Computed values

According to r2SCAN+rVV10, the band of the umbrella of CH3 bonded to Sn (2 modes per cell) at the reacting site after the step O-SnMe3* + H2O → O-SnMe2(OH)* + CH4 (earlier: SnMe4 binds at O-H and loses Me as CH4) on amorphous InGaZnO4 with 6.9 OH per nm² (1.2 nm² cell) (remark: such values missed their lab check in r2SCAN+rVV10; one small patch, and a learned potential made the glass; the product may have lower forms) has a harmonic wavenumber of the band's lowest mode of 1197 cm-1 and a harmonic wavenumber of the band's highest mode of 1202 cm-1.
At the LAK on r2SCAN geometries level, an O atom (bonded to 3 In and 1 Ga; 2.72 Å from the defect) at an O vacancy (charge +2; the missing O was bonded to 3 In; nearest metals In at 2.2 Å, In at 2.3 Å, In at 2.5 Å, In at 3.4 Å and In at 3.4 Å) in amorphous ternary oxide containing indium and gallium in a mole ratio of 2 to 1 (remark: such values missed their lab check; a learned potential made the glass) shows a quadrupole coupling C_Q of ¹⁷O of -2.33 MHz.
At the HSE06 on r2SCAN+rVV10 geometries level, a free-standing (100) slab of antipolar orthorhombic (Pbca) HfO2 with 6 cation layers (NH3 adsorbed on both surfaces at 2 per 26 Å² each, indexed to lattice parameters 10.0, 5.2 and 5.0 Å) (remark: not checked against measurements; sensitive to the arrangement of H; the k-mesh can miss a band edge) shows an electron affinity (from the bulk band edge, mean of both faces) of -0.79 eV.
According to r2SCAN on r2SCAN+rVV10 geometries, intact adsorbed Zr(NMe2)4 on bare monoclinic ZrO2(-111) (coverage 0.75 per nm²) (remark: at best metastable, as a reacted form is lower) has a shift of the vacuum level by the adsorbate (relative to the adsorbate-free surface) of -0.54 eV.
According to HSE06, an added O atom (bonded to 2 Si at 1.61 to 1.62 Å with an angle of 127°; 0.6 Å into the amorphous Si3N4 from the interface) at interstitial O (charge +1; spin moment 1 μB; 0.6 Å into the amorphous Si3N4 from the interface) in a stack of SiO2/Si3N4 interface (remark: one small model of the interface) has an intrinsic-atomic-orbital (IAO) charge of O (ground state) of -0.89 e.
At the r²SCAN level, Hf at the Σ5 (001) twist boundary in face-centred cubic Cu (Cu substitutional site, 1.1 Å off the boundary plane, 1 solute/0.64 nm²) (remark: this method missed its lab check; may depend strongly on the coverage) shows a segregation energy from a substitutional site in bulk Cu (negative if bound) of -0.44 eV.
According to detailed balance with unit sticking on r2SCAN+rVV10//rev-vdW-DF2, C6H6 on Ir(100) (remark: the same calculation in rev-vdW-DF2 missed its lab check on binding energies) has a log10 of the desorption rate constant in s⁻¹ (200 °C) of -20.5, a log10 of the desorption rate constant in s⁻¹ (300 °C) of -13.9 and a log10 of the desorption rate constant in s⁻¹ (400 °C) of -9.3.
At the transition-state theory on HSE06-D3(BJ)//r2SCAN+rVV10 level, the etch step (*Ge)2(*GeH)Ge(SH) + HF(g) + H2O(g) → (*Ge)2GeF(SH) + *GeH2 + H2O(g) (HF breaking the Ge-Ge dimer bond, with H2O as the proton's relay) on Ge(100)-(2×1), with one SH and one H on each dimer, and every SH on the same side of the row (at a site where one Ge atom starts bonded to S at 2.26, Ge at 2.45, Ge at 2.46, Ge at 2.50 Å, 1.28 nm² cell) (remark: r2SCAN+rVV10 missed its lab check on barriers) shows a log10 of the rate constant of crossing the barrier in s⁻¹ (from the adsorbed state, 25 °C) of -15.4, a log10 of the rate constant of crossing the barrier in s⁻¹ (from the adsorbed state, 250 °C) of -3.9 and a log10 of the rate constant of crossing the barrier in s⁻¹ (from the adsorbed state, 600 °C) of 2.2.
According to DD-r2SCAN, magnesium-site nickel in MgO (most favourable atomic arrangement for each defect charge) (remark: the supercell may bias an open shell's anisotropy; not checked against measurements) has a slope of the formation energy with tensile biaxial strain in the (001) plane (charge +1, Fermi level at the valence band top, minimum over orientations) of 7 meV/%, a slope of the formation energy with tensile biaxial strain in the (001) plane (charge +1, Fermi level at the valence band top, maximum over orientations) of 76 meV/%, a slope of the formation energy with tensile strain under uniaxial stress along [110] (charge +1, Fermi level at the valence band top, minimum over orientations) of 3 meV/% and a slope of the formation energy with tensile strain under uniaxial stress along [110] (charge +1, Fermi level at the valence band top, maximum over orientations) of 36 meV/%.
According to r²SCAN, an O atom (bonded to 3 In; 2.91 Å from the defect) at an O vacancy with one H 4.4 Å away (charge -1; as H on metal; the missing O was bonded to 2 In and 2 Zn; the metals nearest to the vacant site are In at 1.8 Å, In at 2.0 Å, Zn at 2.2 Å, Zn at 3.2 Å and In at 3.5 Å) in amorphous In-Zn oxide (In:Zn = 2:1) (remark: such values missed their lab check; a learned potential made the glass; the structure isn't a minimum in HSE06; it may ionize in a larger cell; metals trap two of the electrons, and in HSE06 such forms are almost never as stable as charge +1) has a quadrupole coupling C_Q of ¹⁷O of 4.82 MHz and a field-gradient asymmetry η of 0.37.
At the LDA + Kubo-Greenwood on PBEsol geometries level, random substitution of ruthenium by titanium in Ru in P63/mmc (c = 12.0/100 per lattice site, no phonons, direction-averaged) shows a residual resistivity of 45.1 μΩ cm and a residual resistivity per defect concentration of 3.8 μΩ cm per % of sites.
According to r²SCAN, interstitial Cl in amorphous In-Ga-Zn-O with an In:Ga:Zn atomic ratio of 1:2:1 (charge -1, as a chloride ion, with Cl bonded to Ga at 2.39 Å, Zn at 2.43 Å) (remark: a learned potential made the glass) has a highest harmonic wavenumber of the defect's atoms, with the host held of 264 cm-1 and a Bader charge of that Cl of -0.67 e.